First-principles data

HSE06 with spin-orbit coupling gives tetragonal AgCu$_4$I$_5$ (space group I$\bar{4}$, no. 82) a calculated band gap of 2.31 eV.